Calculated properties

The (11-20) facet of ordered Ag3In0.5Al0.5 in R-3 (11.5 Å thin film) was studied in GGA-PBEsol, where its electronic DOS in a window of about ±0.2 eV centered on the Fermi energy equals 0.271 states/eV per atom.

Within GGA-PBEsol, the (010) surface of Fe2Pt3 in Fdd2 (9.7 Å film) (remark: doubtful: the cells may differ in a second way, such as a distortion that only some of them made, so their differences needn't come from the stated change) is found to have a mean nearest-neighbor separation of 2.566 angstrom, an extent of the slab's atomic coordinates along the surface normal of 8.487 angstrom and a shortest nearest-neighbor distance of 2.515 angstrom.

Within GGA-PBEsol, Au4Ag4GaSn15 in P1 is found to have a cell length a of 9.125 angstrom, a b of 9.357 angstrom and a lattice parameter c of 9.374 angstrom.

Within GGA-PBEsol, Y5ScCu4 in P4/mmm is found to have a theoretical VBM–CBM gap of 0.00 eV.

The (001) surface of NbNiSi in Pnma (10.5 Å film) was studied in vdW-DF-cx, where its electronic DOS in a window of about ±0.2 eV centered on the Fermi energy equals 0.795 states/eV per atom.

Mg5Bi in P-62m was studied in rMS-RPBEl (remark: doubtful), where its electronic DOS in a window of about ±0.2 eV centered on the Fermi energy equals 0.508 states/eV per atom.

Within PET-OMAD-S (machine-learned potential), MgLu3Rh3ZnCu in Pm is found to have a formation enthalpy of -0.60 eV atom⁻¹.

The neutral molybdenum vacancy (V_Mo) in TiMoPd6 in Pmm2 (32-site supercell) was studied in r²SCAN, where its mean outward NN displacement Δr around the defect equals 0.002 angstrom and its greatest distance moved by any host atom equals 0.042 angstrom.

A lanthanum substitutional on barium (La_Ba) in BaSF in C2/m (1 out of 8) was studied in PBEsol+D3 (remark: doubtful: it includes the strain energy of another functional's geometry), where its substitution energy equals -0.16 eV.

Within r²SCAN, a sulfur substitutional on chlorine (S_Cl) in a sheet of ordered In0.5Al0.5Cl3 (1 out of 24) is found to have a total spin moment m_s of the cell of 1 Bohr magnetons and a maximum site-projected spin moment of 0.667 Bohr magnetons.

The neutral zinc vacancy (V_Zn) (site 2 of 3) in Zn7Al in P-6m2 (48-site supercell) was studied in r²SCAN, where its mean outward NN displacement Δr around the defect equals -0.120 angstrom and its greatest distance moved by any host atom equals 0.231 angstrom.

A neutral Ag vacancy (site 2 of 2) in Ag4Al3 in R3 (28-atom cell) was studied in r²SCAN, where its electronic DOS in a window of about ±0.4 eV centered on the Fermi energy equals 0.287 states/eV per atom.